* MgCd2Sc6In3 in C2/m, monoclinic: r2SCAN meta-GGA formation energy -0.4 eV per atom
* Ba2MgSeO6 in Fm-3m, cubic: DFT-LDA (remark: doubtful: it includes the strain energy of another functional's geometry) formation energy -2.5 eV per atom